r2SCAN with a full core hole run on amorphous In-Ga-Zn oxide (In:Ga:Zn = 1:4:1), O atom (neighbours Ga at 1.91 Å (which has 4 O), In at 2.15 Å (6 O), In at 2.18 Å (6 O), In at 2.41 Å (6 O)), defect-free, quenched sample 4, 1 eV broadening, energy scale calibrated to ZnO's measured peak (remark: not checked against measurements; a learned potential made the glass) finished: O K-edge absorption cross section at the 1st of 2 peaks = 1.39 Mb, O K-edge absorption cross section at the 2nd of 2 peaks = 1.05 Mb
r2SCAN run on amorphous InGaZnO4 with a low mass density of 4.75 g cm⁻³, O atom (bonded to 2 In and 1 Ga; 3.99 Å from the defect) at interstitial H (charge +1; as a hydroxyl; nearest metals Ga at 2.4 Å, Zn at 2.6 Å, In at 2.7 Å, Ga at 3.2 Å and Zn at 3.3 Å) (remark: such values missed their lab check; a learned potential made the glass; includes a lasting rearrangement of the glass) finished: C_Q(¹⁷O) = 6.40 MHz, η_Q = 0.21
PBEsol on HSE06 geometries run on alpha-Al2O3 (R-3c), C–Zr complex (C_Al–Zr_Al), charge +1, spin 1/2, about C3 symmetry, nucleus: O with 2 Al at 1.77 to 1.80 Å and 1 Zr at 2.00 Å, 2.66 Å from the atom with the most spin, mean of 3 alike (remark: this charge is never the stable one) finished: ¹⁷O A_iso = -5.40 MHz, uniaxial hyperfine constant b of the oxygen-17 nucleus (A∥ = a + 2b) = -3.49 MHz, ¹⁷O quadrupolar coupling constant C_Q = -2.86 MHz, net spin within the atom's Voronoi cell = 0.024 electrons
rev-vdW-DF2 run on CH2CH2OH on PF3/Mo(110) at a precoverage of 3.6 PF3/nm², surface cell area 1.12 nm² finished: intramolecular O–H bond length of the adsorbed species = 0.98 Å
HSE06 on r2SCAN+rVV10 geometries run on polar orthorhombic (Pca21) HfO2 with Ag on 6.25% of the cation sites and compensating vacancies on 4.69% of the O sites, stress-free, one quasi-random Hf30Ag2O61 cell, uniform polarization reversal with oxygen crossing the cation planes, through Pbcm finished: theoretical VBM–CBM gap (at the transition state) = 3.72 eV
harmonic transition-state theory on rev-vdW-DF2 run on the reaction BH3* → BH2* + H* on Ru(0001) precovered with 3.1 Me-amd per nm², 1.59 nm² cell, Me-amd: N,N'-dimethylacetamidinate (remark: this method missed its lab check on clean surfaces' barriers; any barrier to entering the layer is left out) finished: log10 of the reactive sticking coefficient at 300 °C, neglecting site blocking by the layer = 0.0
ωB97X-D3(BJ) run on gaseous InCl3(CO)⁻, doublet, in loosely held pieces, anion of: carbonyltrichloroindium finished: smallest In–Cl separation = 2.423 Å, distance between In and C = 3.688 Å
r2SCAN+rVV10 run on clean Cu(100), Cl atom (bonded to 4 Cu of the surface) of adsorbed atomic Cl, at a coverage of 0.99/nm² finished: Cl(adsorbate)-Cu(surface) bond distance = 2.45 Å, vertical position with respect to the top non-H surface atom prior to adsorption = 1.7 Å